At the DFT (r2SCAN) level, NbAu in P4/mmm shows an average volume per atom of 17.4 Å3/atom. At the SevenNet-l3i5 (machine-learned potential) level, Zr2YN3 in I4/mmm, #139 shows an average volume per atom of 13.0 Å3/atom. According to HISS, Sr2YO3 in C2/m has an average volume per atom of 15.6 Å3/atom. According to DFT (PBEsol), SnIn in Pmmn, #59 has an average volume per atom of 26.1 Å3/atom. At the DFT (r2SCAN) level, LiPF6 in Fm-3m, #225 shows an average volume per atom of 11.9 Å3/atom. According to DFT (r2SCAN), Al2In2NAs3 in Pmm2, #25 has an average volume per atom of 21.7 Å3/atom. According to DFT (PBEsol), GaAl5Mn2 in Pnnm, #58 has an average volume per atom of 15.9 Å3/atom. According to r²SCAN+D3(BJ)+SOC, HgTeCl in P-1, #2 has an average volume per atom of 31.2 Å3/atom. At the DFT (PBEsol) level, La2PTe in Pmmn, #59 shows an average volume per atom of 29.6 Å3/atom. At the PET-OMAD-S (machine-learned potential) level, Nb4C2SiGe in P-6m2, #187 shows an average volume per atom of 13.9 Å3/atom. At the DFT (PBEsol) level, Pd2PtFe2Cr in C2/m, #12 shows an average volume per atom of 13.5 Å3/atom. At the MACE-MPA-0 (machine-learned potential) level, chalcopyrite SnCdAs2 shows an average volume per atom of 29.4 Å3/atom.